Calculations on a neutral Te-on-Bi antisite in In4BiTe3 in I4/mmm (32-atom cell, from the pure elements) with r2SCAN+SOC (remark: doubtful: it includes the strain energy of another functional's geometry) yield a ΔE_f of -0.7 eV.
With PBEsol, we obtain for a neutral Fe_Al center in Ti2FeIr2PdAl2 in P-4m2, #115 (32-site supercell, all Δμ = 0 relative to the elemental phases) a ΔE_f of 1.9 eV.
Calculations on a neutral Mg vacancy in MgPd2Ga in P4/mmm (32-atom cell, from the pure elements) with PET-OMat-S (machine-learned potential) (remark: doubtful: it relaxed to a cell whose proportions differ from the given one's by over 8%) yield a ΔE_f of 1.6 eV.
With PET-OMAD-S (machine-learned potential), we obtain for a neutral Ir-on-Al antisite in Ta2IrAl3 in P63/mmc (36-atom cell, from the pure elements) a ΔE_f of -0.2 eV.
With SCAN, we obtain for a neutral Vac_O center (next to 2 Si) in ordered Ge0.5Si0.5O2 in P2221, #17 (24-site supercell, all Δμ = 0 relative to the elemental phases) (remark: doubtful: it includes the strain energy of another functional's geometry) a ΔE_f of 5.8 eV.
With r2SCAN, we obtain for a neutral Y_Lu center in YLuO3 in R3c, #161 (30-site supercell, all Δμ = 0 relative to the elemental phases) a ΔE_f of 0.0 eV.
With LDA, we obtain for a neutral Vac_W center (site 3 of 3) in NbW3S5Se3 in P3m1, #156 (36-site supercell, all Δμ = 0 relative to the elemental phases) (remark: doubtful: it includes the strain energy of another functional's geometry) a ΔE_f of 5.5 eV.
With PBEsol, we obtain for a neutral O_i center in Mg3Pd in P63cm, #185 (magnesium-rich, 24 atoms/cell) a ΔE_f of -3.8 eV.
Calculations on a neutral Vac_Ga center (site 4 of 5) in Ga5AlAs3Sb3 in Cm, #8 (36-site supercell, all Δμ = 0 relative to the elemental phases) with HSE06 (remark: doubtful: it includes the strain energy of another functional's geometry) yield a ΔE_f of 3.6 eV.
Calculations on a neutral Vac_O center (site 3 of 4) in kaliochalcite (KH3Cu2S2O10) (36-site supercell, all Δμ = 0 relative to the elemental phases) with SevenNet-0 (machine-learned potential) yield a ΔE_f of 2.3 eV.
With r2SCAN+D3(BJ)-ATM, we obtain for a neutral Vac_Ti center (next to 4 Mo, 4 Pt and 6 Ti) in Ti3Mo2Pt in P4/mmm, #123 (24-site supercell, all Δμ = 0 relative to the elemental phases) a ΔE_f of 3.6 eV.
With MACE-MPA-0 (machine-learned potential), we obtain for a neutral He_i center in Ba8Bi5Se in I-4, #82 (28-site supercell, all Δμ = 0 relative to the elemental phases) a ΔE_f of 0.3 eV.
With LDA, we obtain for a neutral B_i center in MgAu2Sn in P4/mmm, #123 (32-site supercell, all Δμ = 0 relative to the elemental phases) (remark: doubtful: it includes the strain energy of another functional's geometry) a ΔE_f of 2.1 eV.
With r2SCAN, we obtain for a neutral F_i center in Ba2H3I in P-3m1, #164 (24-site supercell, all Δμ = 0 relative to the elemental phases) a ΔE_f of -3.0 eV.
Calculations on a neutral Vac_Ni center (next to 8 Ni and 4 Zn) in RuNi6Zn in P4/mmm, #123 (32-site supercell, all Δμ = 0 relative to the elemental phases) with MS-B86bl (remark: doubtful: it includes the strain energy of another functional's geometry) yield a ΔE_f of 1.3 eV.
With HSE06, we obtain for a neutral Ba vacancy (site 2 of 2) in Ba3ScNb2O9 in P-3m1 (45-atom cell, from the pure elements) (remark: doubtful: it includes the strain energy of another functional's geometry) a ΔE_f of 2.3 eV.